First-principles data

[PBEsol] HgAg2GeSOTe2 (P1), -0.5% (001) biaxial strain: distance from silver to the furthest atom in its first coordination sphere = 2.952 angstrom, strain along the (001) plane normal = 0.668 %
[PBEsol] Ni2Cu4Al (R3m), -2.4% biaxial strain in the (0001) plane, other dimensions held (remark: doubtful): spin polarization near EF = -17.45 %, maximum local spin moment = 0.228 μ_B, elastic strain energy = 17.66 meV per atom